Calculated properties

Compound, Symmetry, Case, Theory, Result
RaGaAlO4 (radium gallium aluminum oxide), "P321, no. 150", -, DFT-r2SCAN, nearest-neighbour bond length d(Al–O) 1.75 Å; nearest-neighbour bond length d(Ga–O) 1.83 Å; nearest-neighbour bond length d(Ra–O) 2.92 Å
Tl2HgSnCl4, C2/m, 119Sn Mössbauer spectrum, r2SCAN+rVV10, isomer shift (IS) at the Sn site relative to CaSnO3 or SnO2 4.35 mm/s; electric quadrupole splitting at the tin nucleus -0.35 mm/s; EFG tensor eigenvalue V_zz for Sn 3.73 ×10²¹ V/m²; EFG asymmetry (Sn) 0.89
MgIr4B3, Pmmm, -, DFT-r2SCAN, volume-normalised absorption cross-section of a small spherical particle in water over 400–700 nm 12 μm²/μm³; volume-normalised absorption cross-section of a small spherical particle in water over 700–1350 nm 8.0 μm²/μm³
intermetallic CaAg2Au4Ga, "R-3m, no. 166", -, DFT-r2SCAN, Ga 4p PDOS per atom integrated over occupied states 2.6; Ga 4p-band center vs. E_F (occupied states) -3.89 eV
intermetallic Mg3IrPd2Ga3, "P-62m, no. 189", -, DFT-r2SCAN, elastic stiffness C11 185 GPa; elastic stiffness C12 98.9 GPa; elastic stiffness C13 85.5 GPa; elastic stiffness C33 110 GPa; elastic stiffness C44 54.6 GPa
Sn4SbSe3, "I4/mmm, no. 139", -, r2SCAN+rVV10, "plasma energy ħω_p 3.43 eV; root mean square (RMS) electron velocity on the Fermi surface 5.94 ×10⁵ m/s; ρ_0 × λ 27.7 ×10⁻¹⁶ Ω m²; ħω_p,min 2.54 eV; largest intraband plasma frequency 3.81 eV; product of bulk resistivity and mean free path (ρ_0λ) along the optimal axis 23.2 ×10⁻¹⁶ Ω m²"
Na2In2RhO6 (sodium indium rhodium oxide), "C2/m, no. 12", -, DFT-r2SCAN, formation enthalpy -1.6 eV atom⁻¹
Pd8SnSi2, C2/m, -, DFT-r2SCAN, resistivity–mean free path product along the worst axis 18.8 ×10⁻¹⁶ Ω m²
NH4CrF4, "P42/mbc, no. 135", -, r2SCAN+U+rVV10 shifted to the HSE06 gap, "direct absorption edge (α = 1 μm⁻¹) 5.89 eV; theoretical absorption onset relative to the band gap 0.76 eV; direct absorption edge (α = 10 μm⁻¹) 6.87 eV; linear absorption coefficient (direct transitions, 589 nm) 0.00 per μm; limiting efficiency of a 0.5-micrometre-thick solar cell based on the direct absorption spectrum 0.0 %"
intermetallic VNi6Rh2, "C2/m, no. 12", -, DFT-r2SCAN, net magnetic moment μ 0.5 μB/atom
Ti4MoGe3 (titanium molybdenum germanide), "I4/mcm, no. 140", -, DFT-r2SCAN, mean Ti Bader volume 11.3 Å³; mean Mo Bader volume 17.2 Å³; mean Ge Bader volume 20.9 Å³
CsAl3P6O20, Aea2, -, DFT-r2SCAN, theoretical change in the smallest direct energy gap per unit volumetric strain -3.34 eV; inverse volume compressibility 64.2 GPa